We ran HSE06 on V_N near the interfaces of Si₃N₄ on polar-terminated Al₀.₂₅Ga₀.₇₅N (5.8 Å into the Al0.25Ga0.75N from interface 2, the N face, (000-1), of Al0.25Ga0.75N against Si3N4, at a site bonded to 2 Al + 2 Ga) (remark: one site in one model; this method missed its lab check) and found that its isotropic part of the 69Ga hyperfine tensor at the atom with the largest spin, charge state 0 is 1958.8 MHz.

We ran r2SCAN+rVV10 on an isolated W adatom on Ru(0001) under 1.5% biaxial compressive strain and found that its nearest-neighbor Ru distance at the saddle point of the minimum-barrier hop is 2.26 angstrom, its height above the topmost atom of the clean surface at the saddle point of the lowest-barrier hop is 1.77 angstrom, its net atomic charge from Bader analysis at the saddle of the easiest hop is 0.48 e and its size of the adatom's Hirshfeld spin moment at the activated state of the easiest hop is 0.00 μ_B.

When HI* + Cl* → HCl* + I* on Co(0001) is calculated with r2SCAN+rVV10//rev-vdW-DF2 (remark: not checked against measurements), the reaction energy for separately adsorbed reactants and products is -0.18 eV.

We ran HSE06 ΔSCF on r2SCAN geometries on a Ga atom (with a share of the trapped electrons; neighbours O at 1.88, 1.92 and 1.92 Å; nearest metal Ga at 2.56 Å; 1.55 Å from the defect) at an O vacancy (charge 0; the missing O was bonded to 1 In and 2 Ga; nearest metals Ga at 1.5 Å, Ga at 1.6 Å, In at 2.3 Å, Zn at 3.1 Å and Ga at 3.4 Å) in amorphous In-Ga-Zn oxide (In:Ga:Zn = 1:1:2) (remark: not checked against measurements; a learned potential made the glass) and found that its gallium 2p core-level binding energy minus its mean value in the film without defects is 0.00 eV.

We ran r2SCAN molecular dynamics on the recoil ejection of Al from the surface of clean (111)-oriented aluminum surface (kick 50° from the outward normal at a random open azimuth to the Al atom, which has 9 Al-Al bonds to the surface and is outermost, 0.83 nm² cell at 0 K, one trajectory after a recoil of 6.658 eV) and found that its spin moment inside the atomic spheres of the aluminum at 12.02 fs is 0.00 μ_B, its spin moment inside the atomic spheres of the aluminum at 24.18 fs is 0.00 μ_B, its spin moment inside the atomic spheres of the aluminum at 34.03 fs is 0.00 μ_B, its spin moment inside the atomic spheres of the aluminum at 44.16 fs is 0.00 μ_B, its spin moment inside the atomic spheres of the aluminum at 54.9 fs is 0.00 μ_B and its spin moment inside the atomic spheres of the aluminum at 68.57 fs is 0.00 μ_B.

When the gas-phase dissociative electron attachment e⁻ + Sc(vinyl)Cl2 → Sc(vinyl)Cl⁻ + Cl is calculated with r2SCAN-D4//ωB97X-D3(BJ) (remark: not checked against measurements), the thermochemical reaction threshold ΔE(0 K) is 4.41 eV.

We ran HSE06 on r2SCAN geometries on a Ga atom (neighbours O at 1.83, 1.86 and 1.89 Å; H at 1.54 Å; nearest metal Ga at 3.06 Å; 1.54 Å from the defect) at interstitial H (charge -1; as H on metal; nearest metals Ga at 1.5 Å and In at 3.3 Å) in amorphous InGaZnO4 of low density (4.75 g/cm³) (remark: such values missed their lab check; a learned potential made the glass; usually not the lowest form at this charge) and found that its gallium-71 quadrupolar coupling C_Q is -30.6 MHz and its electric field gradient asymmetry parameter is 0.57.

We ran PBEsol on r2SCAN geometries on Au_Sc in scandium trialuminide (space group Pm3̄m) (remark: not checked against measurements) and found that its solution energy of Au relative to bulk Au and bulk Sc is 2.39 eV.

When gallium monoarsenide (space group F4̄3m) (in shear on (111) along [11-2], other stresses relaxed) is calculated with PBEsol (remark: not checked against measurements), the shear strain (engineering) at peak stress is 28 %.

We ran HSE06 on r2SCAN+rVV10 geometries on a free-standing (110) film of 8 cation layers cut from polar orthorhombic (Pca21) Hf0.5Zr0.5O2 (polar axis c, Hf and Zr in alternate planes, with 1 HF taken up on each face per 37 Å² cell) (remark: not checked against measurements; sensitive to the arrangement of H) and found that its size of the vacuum-level shift from one face to the other is 0.00 eV and its ionization potential change ΔI compared with the bare slab (bulk valence band top to vacuum level, both faces averaged) is 1.54 eV.

We ran rev-vdW-DF2 on In_Si in WSi₂(112) (tetragonal phase, Si termination, depth 0.5 Å) and found that its height h of In above the top atoms of the bare surface is 0.11 angstrom, its In displacement from the ideal lattice site is 0.63 angstrom, its r(In–nearest Si) is 2.78 angstrom, its r(In–nearest W) is 2.91 angstrom, its q_Bader(In) is 0.26 e and its maximum displacement of the host atoms is 0.18 angstrom.

We ran harmonic transition-state theory on RPBE//rev-vdW-DF2 on the step in which adsorbed RhCl(CO)₂ and adsorbed Si react to give adsorbed Rh(CO)₂ and adsorbed SiCl on Rh(211) (remark: the barrier may be too low, as DFT didn't follow the whole path; a much lower path may exist) and found that its log10 of the forward rate coefficient in s⁻¹ per surface site at 200 °C, for unit coverages of the reactants is -2.7, its log10 of the forward rate coefficient in s⁻¹ per surface site at 300 °C, for unit coverages of the reactants is -0.1, its log10 of the forward rate coefficient in s⁻¹ per surface site at 400 °C, for unit coverages of the reactants is 1.8 and its log₁₀(k_−1/s⁻¹), reverse step, per site with θ = 1 for each reacting adsorbate, T = 300 °C is -3.6.